Q: What does DFT-r2SCAN give for K2UO4 (space group I4/mmm, #139)?
A: The static dielectric constant κ is 12.

Task: estimate the DFT-r2SCAN result for MgZn7O8 (space group Cm).
Answer: static dielectric constant κ 9

Q: What does r2SCAN and r2SCAN+rVV10 give for BaYSe2F (space group P4/mmm, #123)?
A: The static dielectric constant κ is 26.

Task: estimate the r2SCAN and r2SCAN+rVV10 result for Cs3Zr2I9 (space group P6_3/mmc, #194).
Answer: static dielectric constant κ 8

Q: What does DFT-r2SCAN give for Ca4Ta2O9 (space group P-3c1, #165)?
A: The static dielectric constant κ is 12.
In the lab, Ca4Ta2O9 (phase not stated) shows a static permittivity of 22 (ceramic, microwave frequency).

Task: estimate the DFT-r2SCAN result for GeB4O7 (space group Pmn21).
Answer: static dielectric constant κ 11

Q: What does r2SCAN and r2SCAN+rVV10 give for CH4LiN3 (space group P2_1/c, #14)?
A: The static dielectric constant κ is 5.

Q: What does r2SCAN and HSE06 give for SrGeRuO6 (space group P-31c, #163)?
A: The static dielectric constant κ is 15.

Q: What does r2SCAN+U and HSE06 give for Sr8V6O19 (space group C2, #5)?
A: The static dielectric constant κ is 24.

Q: What does r2SCAN+U and PBEsol+U give for BaCo2Sn2O7 (space group C2/m)?
A: The static dielectric constant κ is 17.

Task: estimate the DFT-r2SCAN result for cubic K2SiF6.
Answer: static dielectric constant κ 5

Task: estimate the DFT-r2SCAN result for CaMgSi2O6 (space group C2/c, #15).
Answer: static dielectric constant κ 7
Experiment gives it a static permittivity of 8.6 (diopside, at 1 MHz).

Task: estimate the DFT-r2SCAN result for Zn5Se4S (space group R3m, #160).
Answer: static dielectric constant κ 9

Task: estimate the r2SCAN+U and HSE06 result for Sc2Ti4O9 (space group Cc).
Answer: static dielectric constant κ 18

Q: What does DFT-r2SCAN give for Sc4Hf3O12 (space group P-1, #2)?
A: The static dielectric constant κ is 24.

Q: What does r2SCAN+U and HSE06 give for LaTiSiO5 (space group C2/c, #15)?
A: The static dielectric constant κ is 18.

Task: estimate the DFT-r2SCAN result for Zn2GeSiP4 (space group I-4, #82).
Answer: static dielectric constant κ 12

Task: estimate the r2SCAN and r2SCAN+rVV10 result for SrSn2Te3 (space group P-3m1, #164).
Answer: static dielectric constant κ 121

Q: What does r2SCAN+U and HSE06 give for CrTiF5 (space group C2/m, #12) (remark: has imaginary modes)?
A: The static dielectric constant κ is 5.

Q: What does DFT-r2SCAN give for Mg2GeO4 (space group Imma, #74)?
A: The static dielectric constant κ is 9.

Q: What does r2SCAN and r2SCAN+rVV10 give for CdS (space group R3m, #160)?
A: The static dielectric constant κ is 9.
As measured, CdS (P63mc) has a static permittivity of 9.3.

Q: What does r2SCAN and r2SCAN+rVV10 give for Mg4TeSe3 (space group R3m, #160)?
A: The static dielectric constant κ is 7.

Q: What does r2SCAN+U and HSE06 give for BaDyFe2O5 (space group Pmma, #51)?
A: The static dielectric constant κ is 26.

Task: estimate the DFT-r2SCAN result for Be2SnSiAs4 (space group I-4, #82).
Answer: static dielectric constant κ 12

Task: estimate the r2SCAN+U+rVV10 and HSE06 result for V2Te2O7F2 (space group P-1, #2).
Answer: static dielectric constant κ 16

Q: What does r2SCAN and r2SCAN+rVV10 give for C6H10N4O8S2Zn (space group P-1, #2)?
A: The static dielectric constant κ is 5.

Q: What does DFT-r2SCAN give for NaReO4 (space group I41/a)?
A: The static dielectric constant κ is 7.

Task: estimate the DFT-r2SCAN result for Pb3V2O8 (space group P21/c).
Answer: static dielectric constant κ 47
When it is measured, the static permittivity is 30 (ceramic, 298 K, approximate value).

Task: estimate the DFT-r2SCAN result for Lu2(CN2)3 (space group R-3c, #167).
Answer: static dielectric constant κ 8

Q: What does r2SCAN and r2SCAN+rVV10 give for Cd2TeS (space group P3m1, #156)?
A: The static dielectric constant κ is 10.

Q: What does r2SCAN+U and HSE06 give for Cs3Fe2F9 (space group P63/mmc)?
A: The static dielectric constant κ is 7.

Task: estimate the r2SCAN and r2SCAN+rVV10 result for YMgScSe4 (space group Imma, #74).
Answer: static dielectric constant κ 14